First-principles data

1. Zn on Ga's site with added H near the interface of Al2O3 on GaN(0001), 3.4 Å from the Al₂O₃/Ga-face GaN(0001) interface (interface 1), on the GaN side: HISS (remark: one site in one model; not checked against measurements) energy of reaction for passivation, with the atomic chemical potential fixed by H₂ molecules and E_F at the centre of the GaN band gap (negative if energy is released) -0.41 eV